Compound & System & Theory & Remark & Electric quadrupole coupling constant C_Q of the O-17 nucleus [MHz] \\
\hline
amorphous InGaZnO4 & O atom (bonded to 3 In and 1 Ga; 2.61 Å from the defect) at an O vacancy holding one H (charge +1; as H on metal; the missing O was bonded to 1 In and 3 Zn; nearest metals Zn at 1.9 Å, Zn at 2.0 Å, In at 2.0 Å, Zn at 2.8 Å and Zn at 3.3 Å) & HSE06 on r2SCAN geometries & such values missed their lab check; a learned potential made the glass; includes a lasting rearrangement of the glass & -2.78 \\